First-principles data

[LAK on r2SCAN geometries] non-crystalline Ga-Zn oxide of metal composition Ga:Zn = 5:1, O atom (bonded to 3 Ga; 2.48 Å from the defect) at an O vacancy holding two H (charge 0; as two H on metals; the missing O was bonded to 3 Ga; nearest metals Ga at 1.7 Å, Ga at 1.9 Å, Ga at 2.0 Å, Ga at 3.2 Å and Zn at 3.2 Å) (remark: such values missed their lab check; a learned potential made the glass; includes a lasting rearrangement of the glass): quadrupole coupling C_Q of ¹⁷O = 4.76 MHz
[DFT-r2SCAN] amorphous In-Ga-Zn oxide (In:Ga:Zn = 2:3:1), O atom (bonded to 1 In and 3 Ga; 3.67 Å from the defect) at interstitial H (charge -1; as a hydroxyl; nearest metals Ga at 2.3 Å, In at 2.7 Å, In at 2.8 Å, In at 3.1 Å and Ga at 3.2 Å) (remark: such values missed their lab check; a learned potential made the glass; it may ionize in a larger cell; metals trap two of the electrons, and in HSE06 such forms are almost never as stable as charge +1): quadrupole coupling C_Q of ¹⁷O = 3.32 MHz, field-gradient asymmetry η = 0.39
[HSE06 on r2SCAN geometries] non-crystalline In-Zn oxide of metal composition In:Zn = 1:1, O atom (bonded to 1 In and 3 Zn at 1.90 to 2.13 Å), quenched structure 7, no defects (remark: such values missed their lab check; a learned potential made the glass; the sign means little, as η is near 1): quadrupole coupling C_Q of ¹⁷O = -1.11 MHz
[HSE06 on r2SCAN geometries] amorphous In-Ga-Zn-O (In:Ga:Zn = 2:1:3), O atom (bonded to 1 In, 1 Ga and 1 Zn; 3.24 Å from the defect) at an O vacancy (charge 0; the missing O was bonded to 1 Ga and 3 Zn; nearest metals Ga at 1.6 Å, Zn at 1.7 Å, Zn at 1.9 Å, Zn at 2.4 Å and Zn at 3.4 Å) (remark: such values missed their lab check; a learned potential made the glass): quadrupole coupling C_Q of ¹⁷O = 5.97 MHz
[DFT-r2SCAN] non-crystalline In-Zn oxide of metal composition In:Zn = 1:2, O atom (bonded to 3 In and 2 Zn at 2.02 to 2.42 Å), quenched structure 4, no defects (remark: such values missed their lab check; a learned potential made the glass): quadrupole coupling C_Q of ¹⁷O = -2.46 MHz, field-gradient asymmetry η = 0.38
[HSE06 on r2SCAN geometries] non-crystalline In-Zn oxide of metal composition In:Zn = 5:1, O atom (bonded to 3 In; 2.31 Å from the defect) at an O vacancy (charge +2; the missing O was bonded to 3 In; nearest metals In at 2.3 Å, In at 2.4 Å, In at 2.4 Å, In at 3.2 Å and In at 3.5 Å) (remark: such values missed their lab check; a learned potential made the glass; the sign means little, as η is near 1): quadrupole coupling C_Q of ¹⁷O = -5.13 MHz
[DFT-r2SCAN] amorphous In-Ga-Zn-O (In:Ga:Zn = 1:4:1), O atom (bonded to 2 In and 1 Ga; 3.54 Å from the defect) at an O vacancy holding one H (charge -1; as H on metal; the missing O was bonded to 1 In, 1 Ga and 1 Zn; nearest metals Ga at 1.5 Å, In at 1.8 Å, Zn at 2.3 Å, In at 3.4 Å and Ga at 3.6 Å) (remark: such values missed their lab check; a learned potential made the glass; metals trap two of the electrons, and in HSE06 such forms are almost never as stable as charge +1): quadrupole coupling C_Q of ¹⁷O = 6.19 MHz, field-gradient asymmetry η = 0.25
[HSE06 on r2SCAN geometries] amorphous InGaZnO4 quenched at 270 K/ps, O atom (bonded to 1 In, 1 Ga and 1 Zn; 3.95 Å from the defect) at an O vacancy (charge +2; the missing O was bonded to 1 In, 1 Ga and 1 Zn; nearest metals Zn at 1.9 Å, In at 2.2 Å, Zn at 2.5 Å, Ga at 3.1 Å and Zn at 3.4 Å) (remark: such values missed their lab check; a learned potential made the glass; includes a lasting rearrangement of the glass): quadrupole coupling C_Q of ¹⁷O = 5.36 MHz
[DFT-r2SCAN] non-crystalline In-Zn oxide of metal composition In:Zn = 2:1, O atom (bonded to 1 In and 3 Zn; 3.06 Å from the defect) at an O vacancy holding two H (charge +2; as one H on metal and a hydroxyl; the missing O was bonded to 1 In and 2 Zn; nearest metals Zn at 1.7 Å, In at 2.1 Å, Zn at 2.5 Å, In at 3.4 Å and In at 3.5 Å) (remark: such values missed their lab check; a learned potential made the glass): quadrupole coupling C_Q of ¹⁷O = -1.53 MHz, field-gradient asymmetry η = 0.75
[HSE06 on r2SCAN geometries] non-crystalline Ga-Zn oxide of metal composition Ga:Zn = 2:1, O atom (bonded to 1 Ga and 3 Zn at 1.86 to 2.11 Å), quenched structure 5, no defects (remark: such values missed their lab check; a learned potential made the glass): quadrupole coupling C_Q of ¹⁷O = -2.29 MHz
[DFT-r2SCAN] amorphous In-Ga-Zn-O (In:Ga:Zn = 5:1:6), O atom (bonded to 2 In and 1 Zn; 3.87 Å from the defect) at an O vacancy with one H 3.2 Å away (charge -1; as H on metal; the missing O was bonded to 1 In, 1 Ga and 1 Zn; the metals nearest to the vacant site are In at 1.7 Å, In at 2.0 Å, In at 2.3 Å, Zn at 2.3 Å and Zn at 3.7 Å) (remark: such values missed their lab check; a learned potential made the glass; the structure isn't a minimum in HSE06; metals trap two of the electrons, and in HSE06 such forms are almost never as stable as charge +1): quadrupole coupling C_Q of ¹⁷O = 5.34 MHz, field-gradient asymmetry η = 0.19
[DFT-r2SCAN] amorphous In-Ga-Zn oxide (In:Ga:Zn = 3:2:1), O atom (bonded to 3 In and 1 Ga at 1.91 to 2.29 Å), defect-free, quenched sample 7 (remark: such values missed their lab check; a learned potential made the glass): quadrupole coupling C_Q of ¹⁷O = 3.10 MHz, field-gradient asymmetry η = 0.52
[HSE06 on r2SCAN geometries] amorphous In-Ga-Zn-O (In:Ga:Zn = 3:1:1), O atom (neighbours Zn at 1.96 Å (which has 4 O), Zn at 1.96 Å (4 O), Zn at 1.98 Å (4 O), In at 2.14 Å (6 O); 2.92 Å from the defect) at an O vacancy holding one H (charge -1; as H on metal; the missing O was bonded to 2 In and 2 Zn; nearest metals Zn at 1.7 Å, Zn at 1.9 Å, In at 2.4 Å, Zn at 2.5 Å and Ga at 3.2 Å) (remark: such values missed their lab check; a learned potential made the glass; it may ionize in a larger cell; metals trap two of the electrons, and in HSE06 such forms are almost never as stable as charge +1; includes a lasting rearrangement of the glass): quadrupole coupling C_Q of ¹⁷O = 3.04 MHz, field-gradient asymmetry η = 0.12
[DFT-r2SCAN] amorphous Ga-Zn oxide (Ga:Zn = 1:1), O atom (bonded to 2 Ga and 1 Zn at 1.83 to 1.97 Å), defect-free, quenched sample 6 (remark: such values missed their lab check; a learned potential made the glass): quadrupole coupling C_Q of ¹⁷O = 4.96 MHz, field-gradient asymmetry η = 0.52
[LAK on r2SCAN geometries] amorphous In-Ga-Zn-O (In:Ga:Zn = 3:1:2), O atom (bonded to 2 In and 1 Zn; 2.77 Å from the defect) at an O vacancy with one H 2.8 Å away (charge -1; as H on metal; the missing O was bonded to 2 In, 1 Ga and 1 Zn; the metals nearest to the vacant site are In at 1.5 Å, In at 2.1 Å, Zn at 2.2 Å, Ga at 2.2 Å and Ga at 3.4 Å) (remark: such values missed their lab check; a learned potential made the glass; metals trap two of the electrons, and in HSE06 such forms are almost never as stable as charge +1): quadrupole coupling C_Q of ¹⁷O = 3.24 MHz
[DFT-r2SCAN] amorphous In-Ga-Zn-O (In:Ga:Zn = 4:1:1), O atom (bonded to 4 In at 2.03 to 2.58 Å), quenched structure 6, no defects (remark: such values missed their lab check; a learned potential made the glass): quadrupole coupling C_Q of ¹⁷O = 2.15 MHz, field-gradient asymmetry η = 0.49